Q: What does r²SCAN+U shifted to the HSE06 gap give for LiFeF3 (P21/m)?
A: The refractive index at 589 nm (at 12° from c) is 1.48, the refractive index at 589 nm (along b) is 1.49 and the refractive index at 589 nm (at 12° from a) is 1.50.

Task: estimate the r²SCAN+rVV10 shifted to the HSE06 gap result for KS3 (P21/c).
Answer: refractive index at 589 nm (at 27° from a) 2.17, refractive index at 589 nm (along b) 2.26 and refractive index at 589 nm (at 11° from c) 2.51